Computed values

Compound, Space group, Theory, Remark, Result
AlLuIn₂S₆, R3, r²SCAN, -, mean electronic relative permittivity 7.035; long-wavelength refractive index (mean over directions) 2.652; birefringence (extraordinary less ordinary index) -0.034
Ag₃Rb₂FrAs₂, R-3m, GGA-PBEsol, doubtful, mean electronic relative permittivity 8.047; long-wavelength refractive index (mean over directions) 2.837